Formula  Symmetry  Theory  Magnetic moment [Bohr magnetons per atom]
Mn3Pt  P-4m2  DFT-LDA  0.00